First-principles data

| compound | space group | system | functional | remark | result |
|---|---|---|---|---|---|
| Ti4Al3 | P6/mmm | - | SevenNet-0 (machine-learned potential) | - | lowest optical phonon at the zone centre (negative if imaginary) 105.1 cm⁻¹ |
| CrRuP | #62 | external pressure of 7.5 GPa | LMBJ | - | largest spin moment on one atom 2.572 μB |
| Pt5CuP | P4/mmm | +1.5% biaxial strain in the (001) plane, other dimensions held | GGA-PBEsol | - | density of states within about 0.2 eV of the Fermi level 0.822 states/eV per atom; energy relative to the unstrained cell 10.77 meV/atom; mean in-plane stress, positive in tension 7.654 GPa |
| Pd4Ni4Si3Ge | #107 | - | GGA-PBEsol | - | bulk modulus 203 GPa |
| RbKOsO2F4 | #8 | - | HSEsol | - | computed smallest direct gap 3.147 eV |
| MgZnIn2 | #166 | - | GGA-PBEsol | - | lowest optical phonon at the zone centre (negative if imaginary) 50.90 cm⁻¹ |
| Ru3PtAl4 | #166 | under biaxial strain of -1.5% in the (0001) plane | PET-OMat-S (machine-learned potential) | - | volume 13.4 Å³/atom |
| NaBaTiBiO6 | #216 | under biaxial strain of +1% in the (001) plane | SCAN+rVV10 | doubtful | electron effective mass 0.34 m_e |
| Sr4Se3 | #166 | using the Ca4Se3 cell parameters | DFT-LDA | - | density of states within about 0.2 eV of the Fermi level 0.260 states/eV per atom |
| CoNi | P4/nmm | - | MACE-MPA-0 (machine-learned potential) | - | volume 10.9 Å³/atom |
| K2VCl3F | #71 | ferromagnetic (110) planes stacked antiferromagnetically | r²SCAN | - | magnetic moment 0.00 μB/atom |
| C6H16Al2Cl4N2 | #2 | -0.5% [010] uniaxial strain | HSE06+D3 | - | longest distance from Cl to its first shell of neighbours 2.114 Å |
| RuCo2Ni | #8 | - | BLYP | - | density of states within about 0.2 eV of the Fermi level 1.444 states/eV per atom; mean Fermi velocity 2.497 10⁵ m/s; spin polarisation near the Fermi level -7.17 %; largest spin moment on one atom 1.274 μB |
| SnBrI | Pnma | +1.5% biaxial strain in the (001) plane | HSE | - | computed smallest direct gap 3.063 eV |
| Ta5WCo4 | #123 | - | GGA-PBEsol | - | formation energy -0.09 eV/atom |
| Al7N2P3As2 | #160 | - | PET-OMAD-S (machine-learned potential) | - | lowest optical phonon at the zone centre (negative if imaginary) 46.22 cm⁻¹ |
| RuF2I2 | #65 | - | rVV10 | not the ground state; without LO-TO splitting | highest zone-center phonon 508 cm-1 |
| Ag3ScGa2Se6 | #82 | - | r2SCAN+D3(BJ) | - | computed smallest direct gap 1.508 eV |
| Hf4CN3 | #65 | - | GGA-PBEsol | - | volume 11.6 Å³/atom |
| Cd3MgS2Se2 | #65 | - | r²SCAN | - | volume 21.2 Å³/atom |
| CdPb4S4Se | R3m | +2.25% uniaxial strain along [11-20], other dimensions held | r²SCAN | - | mean distance to the nearest neighbour 2.906 Å; shortest distance from Pb to its first shell of neighbours 2.945 Å; longest distance from Pb to its first shell of neighbours 3.104 Å |
| In2Ga5As5Sb2 | #160 | - | optPBE-vdW | - | formation energy -0.23 eV/atom |
| Cl3F | #36 | - | v2-sregTM | doubtful | hole mass (harmonic mean over directions) 5.688 m_e |
| YbNi2As2 | #139 | - | HSE | - | density of states within about 0.2 eV of the Fermi level 0.349 states/eV per atom |